Computed values

Compound  Space group  Functional  Remark  Formation energy per atom [eV/atom]
InSn  Pm-3m  r2SCAN  -  0.14
ZrNb7N8  P2/m  PBE  doubtful: it includes the strain energy of another functional's geometry  -1.10